According to PBEsol, Mg2CdHg3S6 (Cm) has a bulk modulus of 59 GPa.